Computed values

[r2SCAN meta-GGA] orthorhombic GeHf3N in Cmcm: crystal density = 12.82 g/cc, energy relative to competing phases = -19 meV/atom, cohesion energy = 6.77 eV atom⁻¹, DOS(EF) = 0.40 per eV per atom
[r2SCAN meta-GGA] CoAsS in Pbca: crystal density = 6.33 g/cc, energy relative to competing phases = -62 meV/atom, cohesion energy = 4.00 eV atom⁻¹; vs measured: CoAsS (cobaltite, Pca21): density = 6.2 g/cm³